Simulation summary

We ran r2SCAN meta-GGA on NNbO$_{2}$Sr [I4cm] (-1% uniaxial strain along [110]) and found that its energy difference ΔE with respect to the unstrained lattice is 1.031 meV/atom and its uniaxial stress (tension positive) is -2.475 GPa.
We ran PET-OMAD-S+D3(BJ) (machine-learned potential) on CdMg$_{2}$Se$_{4}$Zn [Cm] (+2% biaxial strain in the (010) plane) and found that its energy difference ΔE with respect to the unstrained lattice is 5.214 meV/atom and its mean in-plane stress σ$_{∥}$ (positive = tensile) is 1.685 GPa.
We ran r2SCAN meta-GGA on InGa2P3 [P3m1] (+1.6% biaxial strain in the (0001) plane, other dimensions held) and found that its energy difference ΔE with respect to the unstrained lattice is 6.527 meV/atom and its mean in-plane stress σ$_{∥}$ (positive = tensile) is 2.922 GPa.
When Bi$_{2}$S$_{6}$SbSc [P1] (+1.2% uniaxial strain along [001]) is calculated with DFT (PBEsol), the energy difference ΔE with respect to the unstrained lattice is 0.524 meV/atom and the uniaxial stress (tension positive) is 0.553 GPa.